VTa2NbC4 (11-20) [R3m, no. 160] (7.7 Å thick layer) was studied in HSE06, where its calculated band-gap energy equals 0.00 eV.

Within r2SCAN+SOC, the (100) surface of RuIr5 [Cmmm] (7.6 Å film) is found to have a calculated band-gap energy of 0.00 eV.

Within SCAN+rVV10, LaAuO (11-20) [R-3m, no. 166] (8.1 Å thick layer) is found to have a calculated band-gap energy of 1.29 eV.

Within PBEsol, Ti4VGe3 (101) [I4/mcm, no. 140] (11.1 Å thick layer) is found to have a calculated band-gap energy of 0.00 eV.

Cu3AgGa2Al2Te8 [C2] was studied in evGW0@r2SCAN, where its calculated band-gap energy equals 0.92 eV.

The (110) surface of Sn4BiTe5 [I4/m] (21.1 Å film) was studied in HSE06, where its calculated band-gap energy equals 0.00 eV.

A (101) surface slab of Ru2PtAl3 (slab thickness ca. 11 Å, Miller indices {310} in the underlying cubic lattice, Si substitution at the outermost Al positions) was studied in HSE06, where its calculated band-gap energy equals 0.00 eV.

Experiment gives BeSe (F-43m) a band gap of 4.2 eV. Within TASK, wurtzite beryllium selenide [P63mc, no. 186] is found to have a calculated band-gap energy of 4.60 eV.

Within HSE06, MgY2GeO6 (11-20) [R-3, no. 148] (8.1 Å thick layer) is found to have a calculated band-gap energy of 4.97 eV.

Within r²SCAN, Na2ScSbSe2S2 [P2/m, no. 10] is found to have a calculated band-gap energy of 1.44 eV.

The (100) surface of Sc4GeO8 [C2/m] (10.1 Å film) was studied in PBEsol, where its calculated band-gap energy equals 3.78 eV.

Cs4BaSrCd2As4 [I-42m, no. 121] was studied in HSE06, where its calculated band-gap energy equals 1.08 eV.

Pd2CuAl (100) [I4/mmm, no. 139] (8.0 Å thick layer) was studied in vdW-DF2, where its calculated band-gap energy equals 0.00 eV.

Within HISS, Pd2NiTe2 (110) [Ibam, no. 72] (10.9 Å thick layer) is found to have a calculated band-gap energy of 0.00 eV.

FrCrSe2 (11-20) [R3m, no. 160] (5.8 Å thick layer) was studied in revTPSS, where its calculated band-gap energy equals 0.00 eV.

Within r2SCAN-L, MgPd4Sn2 [R-3m, no. 166] is found to have a calculated band-gap energy of 0.00 eV.

Within HISS, Ag2MnCr2S6 (010) [C2/m, no. 12] (10.2 Å thick layer) is found to have a calculated band-gap energy of 1.24 eV.

Within HSE06, Co3Pt4Ni2 (100) [C2/m, no. 12] (7.8 Å thick layer) is found to have a calculated band-gap energy of 0.00 eV.

Cs2PdTe2 (100) [Immm, no. 71] (4.1 Å thick layer) was studied in PBEsol, where its calculated band-gap energy equals 0.00 eV.

Within LDA, MgSnGeO3 [Cm, no. 8] is found to have a calculated band-gap energy of 1.83 eV.

Within HSE06, Sr2CuO2ClBr [I4mm, no. 107] is found to have a calculated band-gap energy of 0.00 eV.

MnRhP (010) [Pnma, no. 62] (3.6 Å thick layer) was studied in HSE06, where its calculated band-gap energy equals 0.00 eV.

Within PBEsol, Zr3MoN6 [Cmc21, no. 36] is found to have a calculated band-gap energy of 1.41 eV.

Within HISS, a sheet of OsO2Cl2 [I4/mmm] (1 layer) is found to have a calculated band-gap energy of 0.00 eV.